NbRuMgO6 [P42nm]; r2SCAN meta-GGA; highest spin moment in any atom-centred sphere 1.52 μB; E(best non-AM order) − E(best AM order) -40 meV per magnetic atom
InMgNaBr6 [P-31c]; r2SCAN+rVV10; Mg–Br nearest-neighbor distance 2.67 Å; In–Br nearest-neighbor distance 2.69 Å; Na–Br nearest-neighbor distance 2.95 Å
In2Ni4YCa [Pmm2]; r2SCAN meta-GGA; Y 4d electron count per atom (filled states) 2.2; occupied Y 4d band center relative to the Fermi level -2.49 eV; Ni 3d electron count per atom (filled states) 8.9; occupied Ni 3d band center relative to the Fermi level -1.73 eV; In 5s electron count per atom (filled states) 1.3; occupied In 5s band center relative to the Fermi level -5.99 eV
Rh5Ca2Si4 [Fmmm]; r2SCAN meta-GGA; N_3d(EF) of Ca in states/(eV·Ca atom) 0.29; N_4d(EF) of Rh in states/(eV·Rh atom) 0.42; N_3p(EF) of Si in states/(eV·Si atom) 0.34
RhPd2PtGe2 [Pmc21]; r2SCAN meta-GGA; ħω_p (intraband, unscreened) 3.10 eV; lowest unscreened intraband plasma energy over electric-field directions 2.16 eV; position of the lowest plasmon resonance 17.73 eV; solar absorptance of an opaque sample 44 %; light transmittance τv of a 10 nm layer 24 %; width of the energy range where the principal components of Re ε differ in sign 0.00 eV
NpAgNaCl6 [P-31c]; r2SCAN+U; average net Bader charge per Na atom 0.88 e; average net Bader charge per Ag atom 0.69 e; average net Bader charge per Np atom 2.35 e; average net Bader charge per Cl atom -0.65 e
La2RhIr3 [R-3m]; r2SCAN meta-GGA; Ir 5d electron count per atom (filled states) 7.9; occupied Ir 5d band center relative to the Fermi level -2.66 eV
InPt2Sr8 [C2/m]; r2SCAN meta-GGA; absorption cross section per particle volume (C_abs/V) for a small sphere immersed in water, 400 to 700 nm 38 μm²/μm³; absorption cross section per particle volume (C_abs/V) for a small sphere immersed in water, 700 to 1350 nm 7.8 μm²/μm³